Formula	Space group	System	Method	Work function [eV]
hexagonal Fe3Si	No. 194	(0001) face, 6.1 Å thick film	v2-sregTM	4.9
hexagonal Al3Ir	No. 194	(0001) face, 11.6 Å thick film	PBEsol	3.7
CeAu4Zn2	I4/mmm	(100) surface, 3.5 Å film	HSE06	4.7
Mg2Pt	I4/mcm	(101) surface, 10.5 Å film	LDA	4.0